Q: What does harmonic transition-state theory on r²SCAN+rVV10//rev-vdW-DF2 give for the reaction Mo(PhEt)2* → Mo(cyclo[C(CHCH3)CHCHCHCHCH])(PhEt)* + H* on Mo(321) precovered with 9.0 NH per nm² (1.67 nm² cell, PhEt: ethylbenzene) (remark: the same calculation in rev-vdW-DF2 missed its lab check on clean surfaces' barriers; the layer rearranges into a higher form than its reference, and a lower one may exist; the search may have missed a lower arrangement of the layer; may be too fast, as any rise to the separated fragments isn't counted)?
A: The log10(k<sub>f</sub>/s⁻¹) at 200 °C is 2.2, the log10(k<sub>f</sub>/s⁻¹) at 300 °C is 3.8, the log10(k<sub>f</sub>/s⁻¹) at 400 °C is 4.9 and the log10 γ (reaction probability per gas-phase collision with the surface, no blocking by the layer, 300 °C) is -7.0.

Task: estimate the harmonic transition-state theory on rev-vdW-DF2 result for dissociation of adsorbed Rh(cyclo[CCHCHCHCH]) into Rh* and cyclo[CCHCHCHCH]* on Rh(111) (remark: this method missed its lab check on barriers; an adsorbate's ring lies on the surface, and has nearly left its metal).
Answer: log10(k<sub>f</sub>/s⁻¹) at 200 °C 3.1, log10(k<sub>f</sub>/s⁻¹) at 300 °C 4.8 and log10(k<sub>f</sub>/s⁻¹) at 400 °C 6.0

Q: What does harmonic transition-state theory on rev-vdW-DF2 give for the reaction Ir(hfac)(CO)2* → Ir(CO)2* + hfac* on Ir(111) precovered with 5.6 NH per nm² (1.61 nm² cell, hfac: hexafluoroacetylacetonate) (remark: this method missed its lab check on clean surfaces' barriers; the layer rearranges into a lower form than its reference; the layer has a lower arrangement that the search missed; the barrier may be too high, as the path starts above the reactants' lowest state; counts from the reactant's rearranged layer; the top may be too high, as its layer is in a higher form than the reactant's; the search may have missed a lower arrangement of the layer; may be too fast, as any rise to the separated fragments isn't counted)?
A: The log10(k<sub>f</sub>/s⁻¹) at 200 °C is -4.5, the log10(k<sub>f</sub>/s⁻¹) at 300 °C is -1.6 and the log10(k<sub>f</sub>/s⁻¹) at 400 °C is 0.4.

Q: What does harmonic transition-state theory on rev-vdW-DF2 give for the reaction Ru(C2H4)Cp(CO)2* → RuCp(CO)2* + C2H4* on Ru(0001) (remark: this method missed its lab check on barriers; a ligand is bound by another atom than usual; an adsorbate's ring lies on the surface, and has nearly left its metal; the path may rise further; only an estimate, as no saddle converged)?
A: The log10(k<sub>f</sub>/s⁻¹) at 200 °C is 7.1, the log10(k<sub>f</sub>/s⁻¹) at 300 °C is 8.0 and the log10(k<sub>f</sub>/s⁻¹) at 400 °C is 8.6.